Computed values

[DFT (r2SCAN)] AgTaS₃ in Cmcm, no. 63, neutral Ag on the Ta site, vs. pure elements, 30 atoms/cell (remark: doubtful: it includes the strain energy of another functional's geometry): formation enthalpy = 5.25 eV
[DFT (r2SCAN)] HfNi₂Si₂(100) in I4/mmm, no. 139, film thickness 5.6 Å: specific surface energy = 2.41 J/m^2
[DFT (PBEsol)] Heusler ScCu₂In(110), film thickness 6.7 Å: workfunction = 4.18 eV
[DFT (r2SCAN)] Al₈As₇Sb in C2, no. 5: cell parameter a = 12.83 Å, lattice parameter b = 5.739 Å, lattice constant c = 11.48 Å
[RPBE+D3] trigonal BaSi₂(112̄0), film thickness 8.1 Å: workfunction = 3.01 eV
[HSE06+D3(BJ)] Sb4S3Te3 in C2/m: theoretical min. direct gap = 0.645 eV
[DFT (PBEsol)] Ta₂AsPO₁₀ in C2, no. 5: V/N = 13.3 Å³/atom
[DFT (PBEsol)] Hf₂Ti₂C₃N in R3̄m, no. 166: heat of formation = -1.19 eV/atom
[DFT (LDA)] Hf2Ru2AsP in P-6, Ge substituting for As (next to 6 Hf and 3 Ru), 1 in 6: cell parameter a = 6.387 Å, lattice constant c = 7.644 Å, average nearest-neighbor distance at the 9-coordinate dopant site = 2.650 Å, relative variation of the volume per atom = 0.090 %
[WC] rock-salt HfC in Fm-3m, (001) surface, 7.0 Å film (remark: doubtful: it includes the strain energy of another functional's geometry): specific surface energy = 1.98 J/m^2 [lab value: HfC (phase not stated): mean surface energy 1.825 J/m² (1773 K, multiphase equilibrium)]
[DFT (PBE)] Na₂NiTiO₄ in P2/m, no. 10, neutral Ni on the Na site (site 2 of 2), 32-atom supercell: net spin magnetisation per cell = 9.003 Bohr magnetons
[DFT (PBEsol)] YSc₂InN₄(100) in I4̄m2, no. 119, film thickness 11.5 Å: E_vac − E_VBM = 3.76 eV
[PET-OMAD-S (machine-learned potential)] GaInAlN₃(100) in C2/m, no. 12, film thickness 22.5 Å: specific surface energy = 2.05 J/m^2
[PBE+rVV10L] YB₆ in Pm3̄m, no. 221: DOS near E_F (about ±0.2 eV) = 0.118 states/eV per atom
[DFT (PBE)] NiFe(001) in Cccm, no. 66, film thickness 8.7 Å: workfunction = 4.27 eV
[DFT (PBE)] β-Mn2V2O7 in C2/m, Ti substituting for V, 25% Ti: cell parameter a = 6.381 Å, lattice parameter b = 8.733 Å, lattice constant c = 5.099 Å, average nearest-neighbor distance at the 4-coordinate dopant site = 1.863 Å, relative variation of the volume per atom = -0.096 %